Simulation summary

Ni2MoGa (No. 139)
functional: GGA-PBE
G: 46 GPa
E-modulus: 128 GPa

SrUO4 (R-3m)
functional: r²SCAN
G: 55 GPa
E-modulus: 148 GPa

CsLiGeF6 (No. 74)
functional: r²SCAN
G: 15 GPa
E-modulus: 40 GPa

TlLuMg3S5 (No. 160)
functional: r2SCAN+rVV10
G: 23 GPa
E-modulus: 60 GPa

Ta5Ge3B (No. 193), NSP calculation
functional: GGA-PBE
G: 113 GPa
E-modulus: 286 GPa

Rb2NaAu3As2 (R3m)
functional: r2SCAN+rVV10
G: 9 GPa
E-modulus: 25 GPa

BaSrRh4As4 (P4/mmm)
functional: r²SCAN
G: 37 GPa
E-modulus: 96 GPa

YAgSn (No. 186)
functional: r²SCAN
G: 46 GPa
E-modulus: 115 GPa

EuCdSi (No. 187)
functional: r²SCAN
G: 34.3 GPa
E-modulus: 84 GPa

Al3O3(PO4) (No. 160)
functional: r²SCAN
G: 96 GPa
E-modulus: 246 GPa

NbXeBr5 (No. 2)
functional: r2SCAN+rVV10
G: 3 GPa
E-modulus: 9 GPa

BaZnGeF6 (No. 11)
functional: r2SCAN+rVV10
G: 21 GPa
E-modulus: 54.5 GPa